Relaxed structures from a DFT study of these cases:
- the reaction Hf* + TMEDA(g) → Hf(TMEDA)* (TMEDA = tetramethylethylenediamine) at a top Hf atom (originally bonded to 6 F) on amorphous HfOF2
- the reaction Hf(TMEDA)* + 4 F* → Hf vacancy + HfF4(TMEDA)(g) (TMEDA = tetramethylethylenediamine) at a top Hf atom (originally bonded to 6 F) on amorphous HfOF2
- the reaction Hf* + 4 F* → Hf vacancy + HfF4(g) at a top Hf atom (originally bonded to 6 F) on amorphous HfOF2
- the reaction Hf* + 4 F* + TMEDA(g) → Hf vacancy + HfF4(TMEDA)(g) (TMEDA = tetramethylethylenediamine) at a top Hf atom (originally bonded to 6 F) on amorphous HfOF2
- a top Hf atom (originally bonded to 6 F) carrying 1 TMEDA (TMEDA = tetramethylethylenediamine) on amorphous HfOF2

They can include metastable forms and reference structures, such as a clean host or a free molecule. Learned potentials proposed many of the starting structures, and made any amorphous part.

A slab (C6F52H16Hf26N2O26), relaxed in r2SCAN+rVV10 with the first 36 atoms held:
128
Lattice="11.8 0 0 0 11.8 0 0 0 32.5" pbc="T T F"
F 8.302 3.018 6
F 3.425 2.494 6.614
F 1.346 1.052 7.099
F 0.21 4.776 7.08
F 6.943 0.965 7.198
F 10.165 1.207 7.404
F 5.303 10.45 7.397
O 11.278 10.572 7.471
O 2.032 9.123 7.688
Hf 8.49 2.426 7.787
F 11.496 7.227 7.981
Hf 2.991 1.745 8.289
F 5.58 5.36 8.307
F 3.144 11.524 8.331
F 10.253 3.521 8.374
Hf 11.736 0.439 8.486
Hf 0.27 9.194 8.462
Hf 3.799 9.376 8.499
O 4.122 7.472 8.623
O 7.626 3.801 8.783
Hf 11.379 5.32 8.775
F 4.939 1.356 8.904
F 7.758 10.149 8.856
Hf 6.371 11.631 8.862
F 3.465 3.66 9.016
F 1.748 5.72 8.99
F 9.46 5.774 9.131
O 8.056 1.02 9.328
O 1.35 1.747 9.431
Hf 3.831 5.732 9.371
F 10.28 8.85 9.618
Hf 7.201 5.455 9.745
O 7.505 7.398 9.68
O 0.691 10.729 9.743
O 5.174 10.18 9.813
O 10.751 1.074 10.111
F 0.136 4.135 10.294
F 2.729 9.264 10.295
Hf 8.41 8.907 10.488
F 11.497 6.666 10.571
O 5.391 5.481 10.723
F 6.211 0.203 10.879
F 9.17 10.9 10.939
Hf 8.941 1.144 11.102
F 3.41 11.642 11.104
Hf 0.348 2.269 11.224
F 3.131 6.306 11.189
F 9.837 2.931 11.323
F 7.27 2.509 11.509
F 8.005 5.143 11.569
Hf 1.571 10.556 11.62
F 4.778 8.182 11.689
O 2.173 2.941 11.764
O 7.028 9.588 11.782
Hf 5.066 10.368 11.863
F 4.773 2.51 12.195
O 9.214 8.168 12.188
O 0.448 9.028 12.159
O 0.792 0.502 12.271
Hf 11.142 7.369 12.459
Hf 4.903 6.25 12.564
F 7.787 0.562 12.715
F 10.194 0.774 12.822
O 3.163 10.08 12.914
O 11.653 2.941 13.11
O 10.06 5.624 13.12
O 6.732 6.885 13.15
F 5.327 0.242 13.167
F 6.133 4.45 13.17
Hf 6.473 2.02 13.346
O 0.732 6.104 13.326
Hf 3.134 3.033 13.374
O 3.569 4.973 13.45
Hf 7.511 8.744 13.601
F 8.101 3.208 13.815
Hf 8.074 5.381 13.807
O 5.602 9.493 13.816
F 8.69 10.428 14.045
O 3.992 7.279 14.133
Hf 11.702 1.072 14.17
Hf 11.374 4.58 14.265
F 2.011 1.599 14.361
F 10.953 8.165 14.423
F 4.878 2.458 14.594
Hf 3.743 9.212 14.569
F 1.725 4.064 14.668
Hf 2.315 6.225 14.71
F 8.585 7.25 14.673
O 0.589 11.105 14.834
F 7.29 1.004 14.985
O 1.863 8.288 15.07
F 9.945 0.58 15.28
F 9.634 4.602 15.294
F 11.508 2.634 15.519
F 7.12 5.192 15.461
Hf 0.264 9.392 15.599
F 7.394 9.337 15.657
F 0.374 5.779 15.773
Hf 8.358 11.151 16.047
F 10.115 9.99 16.181
F 3.79 10.14 16.247
F 3.008 5.78 16.43
H 9.108 2.429 16.759
F 6.737 11.582 16.976
H 11.069 1.313 17.226
H 8.529 7.804 17.171
F 0.563 9.402 17.486
H 7.591 1.987 17.579
C 8.675 2.01 17.665
H 6.368 8.857 17.697
N 9.185 0.626 17.87
H 10.001 8.467 17.918
C 10.661 0.7 18.021
C 8.93 8.335 18.032
H 11.11 11.51 17.989
N 8.265 9.651 18.159
H 8.963 2.636 18.516
C 6.853 9.378 18.517
H 6.312 10.3 18.697
H 8.748 7.739 18.934
H 10.903 1.174 18.977
C 8.601 0.083 19.124
H 7.527 0.255 19.089
H 9.981 10.237 19.2
C 8.905 10.41 19.253
H 6.824 8.747 19.412
H 9.011 0.635 19.978
H 8.565 10.038 20.228

A slab (C6F52H16Hf26N2O26), relaxed in r2SCAN+rVV10 with the first 36 atoms held:
128
Lattice="11.8 0 0 0 11.8 0 0 0 32.5" pbc="T T F"
F 8.302 3.018 6
F 3.425 2.494 6.614
F 1.346 1.052 7.099
F 0.21 4.776 7.08
F 6.943 0.965 7.198
F 10.165 1.207 7.404
F 5.303 10.45 7.397
O 11.278 10.572 7.471
O 2.032 9.123 7.688
Hf 8.49 2.426 7.787
F 11.496 7.227 7.981
Hf 2.991 1.745 8.289
F 5.58 5.36 8.307
F 3.144 11.524 8.331
F 10.253 3.521 8.374
Hf 11.736 0.439 8.486
Hf 0.27 9.194 8.462
Hf 3.799 9.376 8.499
O 4.122 7.472 8.623
O 7.626 3.801 8.783
Hf 11.379 5.32 8.775
F 4.939 1.356 8.904
F 7.758 10.149 8.856
Hf 6.371 11.631 8.862
F 3.465 3.66 9.016
F 1.748 5.72 8.99
F 9.46 5.774 9.131
O 8.056 1.02 9.328
O 1.35 1.747 9.431
Hf 3.831 5.732 9.371
F 10.28 8.85 9.618
Hf 7.201 5.455 9.745
O 7.505 7.398 9.68
O 0.691 10.729 9.743
O 5.174 10.18 9.813
O 10.751 1.074 10.111
F 0.145 4.13 10.287
F 2.727 9.266 10.286
Hf 8.413 8.897 10.513
F 11.483 6.653 10.578
O 5.391 5.473 10.717
F 6.221 0.198 10.893
F 9.172 10.891 10.936
Hf 8.953 1.132 11.102
F 3.422 11.639 11.125
Hf 0.35 2.268 11.22
F 3.143 6.319 11.189
F 9.825 2.933 11.312
F 7.291 2.489 11.557
F 7.99 5.149 11.578
Hf 1.547 10.545 11.611
O 2.195 2.924 11.749
F 4.803 8.186 11.678
O 7.03 9.603 11.822
Hf 5.057 10.345 11.852
O 0.429 9.018 12.145
F 4.824 2.488 12.217
O 9.212 8.159 12.196
O 0.819 0.509 12.251
Hf 11.129 7.353 12.473
Hf 4.929 6.243 12.564
F 7.823 0.525 12.754
F 10.234 0.787 12.776
O 3.148 10.016 12.859
O 11.665 2.944 13.092
F 5.322 0.204 13.193
F 6.131 4.519 13.184
O 10.024 5.634 13.156
O 6.74 6.932 13.168
O 0.709 6.047 13.309
Hf 6.492 1.947 13.359
Hf 3.151 3.011 13.353
O 3.582 4.942 13.417
Hf 7.487 8.81 13.66
Hf 8.049 5.422 13.848
F 8.007 3.186 13.922
O 5.557 9.492 13.859
O 3.987 7.243 14.115
F 8.783 10.353 14.098
Hf 11.743 1.068 14.162
Hf 11.349 4.553 14.28
F 2.058 1.57 14.357
F 10.968 8.138 14.433
Hf 3.668 9.169 14.515
F 4.93 2.422 14.623
F 1.744 4.022 14.65
Hf 2.31 6.163 14.674
F 8.536 7.324 14.738
O 0.614 11.077 14.756
O 1.827 8.195 14.967
F 7.283 0.819 15.06
F 10.007 0.559 15.181
F 9.599 4.602 15.302
F 11.522 2.633 15.496
F 7.092 5.256 15.502
Hf 0.318 9.379 15.574
F 7.266 9.597 15.738
F 0.387 5.723 15.768
H 5.241 0.153 16.042
F 3.242 10.213 16.093
F 10.183 9.947 16.167
Hf 8.526 11.222 16.15
F 3.023 5.766 16.402
H 6.403 2.112 16.763
H 5.331 10.475 17.001
C 5.385 11.555 17.043
H 7.761 7.943 17.2
H 9.516 8.023 17.378
F 0.662 9.314 17.447
F 9.327 0.473 17.546
N 6.701 0.171 17.56
H 4.582 0.123 17.689
C 6.693 1.65 17.701
C 8.567 8.243 17.86
H 7.681 1.995 17.99
N 8.483 9.69 18.167
H 6.423 9.39 18.322
H 5.961 1.933 18.465
H 10.548 9.829 18.579
H 8.506 7.667 18.79
C 7.202 9.931 18.86
C 6.888 11.403 18.918
C 9.603 9.998 19.087
H 7.702 0.151 19.391
H 9.565 11.033 19.406
H 5.979 11.574 19.507
H 7.24 9.515 19.876
H 9.544 9.337 19.959

A slab (C6F52H16Hf26N2O26), relaxed in r2SCAN+rVV10 with the first 36 atoms held:
128
Lattice="11.8 0 0 0 11.8 0 0 0 32.5" pbc="T T F"
F 8.302 3.018 6
F 3.425 2.494 6.614
F 1.346 1.052 7.099
F 0.21 4.776 7.08
F 6.943 0.965 7.198
F 10.165 1.207 7.404
F 5.303 10.45 7.397
O 11.278 10.572 7.471
O 2.032 9.123 7.688
Hf 8.49 2.426 7.787
F 11.496 7.227 7.981
Hf 2.991 1.745 8.289
F 5.58 5.36 8.307
F 3.144 11.524 8.331
F 10.253 3.521 8.374
Hf 11.736 0.439 8.486
Hf 0.27 9.194 8.462
Hf 3.799 9.376 8.499
O 4.122 7.472 8.623
O 7.626 3.801 8.783
Hf 11.379 5.32 8.775
F 4.939 1.356 8.904
F 7.758 10.149 8.856
Hf 6.371 11.631 8.862
F 3.465 3.66 9.016
F 1.748 5.72 8.99
F 9.46 5.774 9.131
O 8.056 1.02 9.328
O 1.35 1.747 9.431
Hf 3.831 5.732 9.371
F 10.28 8.85 9.618
Hf 7.201 5.455 9.745
O 7.505 7.398 9.68
O 0.691 10.729 9.743
O 5.174 10.18 9.813
O 10.751 1.074 10.111
F 0.14 4.133 10.295
F 2.727 9.266 10.295
Hf 8.411 8.907 10.484
F 11.496 6.663 10.565
O 5.391 5.483 10.718
F 6.186 0.217 10.877
F 9.199 10.895 10.932
Hf 8.946 1.129 11.106
F 3.397 11.639 11.106
Hf 0.354 2.269 11.224
F 3.137 6.315 11.187
F 9.837 2.92 11.327
F 7.3 2.482 11.573
F 7.995 5.136 11.571
Hf 1.559 10.553 11.623
F 4.784 8.19 11.668
O 2.19 2.91 11.771
O 7.038 9.618 11.773
Hf 5.05 10.355 11.852
F 4.814 2.518 12.224
O 9.219 8.179 12.181
O 0.441 9.025 12.161
O 0.768 0.497 12.279
Hf 11.133 7.364 12.452
Hf 4.922 6.259 12.563
F 7.78 0.48 12.705
F 10.165 0.795 12.87
O 3.15 10.067 12.911
O 11.656 2.945 13.102
O 10.039 5.639 13.124
O 6.752 6.939 13.134
F 5.28 0.215 13.172
F 6.114 4.556 13.189
O 0.724 6.093 13.313
Hf 6.481 1.925 13.381
Hf 3.152 3.03 13.378
O 3.563 4.972 13.428
Hf 7.526 8.798 13.595
Hf 8.048 5.418 13.828
O 5.592 9.491 13.789
F 7.995 3.208 13.907
O 4.005 7.269 14.134
F 8.816 10.378 14.095
Hf 11.704 1.077 14.178
Hf 11.359 4.585 14.259
F 2.008 1.595 14.364
F 10.958 8.137 14.422
F 4.895 2.437 14.611
Hf 3.748 9.2 14.56
F 1.728 4.058 14.66
Hf 2.318 6.209 14.689
F 8.57 7.308 14.692
O 0.563 11.094 14.835
F 7.261 0.854 14.989
O 1.872 8.276 15.045
F 9.614 4.616 15.286
F 9.948 0.586 15.358
F 11.495 2.664 15.5
F 7.106 5.292 15.491
Hf 0.275 9.363 15.584
F 7.319 9.479 15.627
F 0.373 5.775 15.761
Hf 8.453 11.128 16.143
F 3.816 10.133 16.238
F 10.14 9.897 16.253
F 3.004 5.774 16.413
F 7.03 -0.001 17.24
H 11.13 1.522 17.223
H 8.752 7.782 17.157
H 6.475 8.348 17.439
F 0.632 9.354 17.463
H 11.645 11.629 17.47
H 8.892 2.186 17.648
C 11.077 0.661 17.877
H 6.01 9.954 18.038
N 9.663 0.268 18.08
C 8.908 8.307 18.099
N 8.086 9.537 18.111
H 9.964 8.54 18.204
C 6.669 9.105 18.194
C 8.947 1.502 18.495
H 11.516 0.93 18.844
H 7.939 1.272 18.819
H 8.605 7.652 18.924
H 10.491 10.382 18.981
H 6.483 8.665 19.181
C 9.674 11.076 19.186
H 9.503 1.987 19.305
C 8.372 10.334 19.319
H 7.543 11.027 19.457
H 9.912 11.593 20.125
H 8.411 9.68 20.201
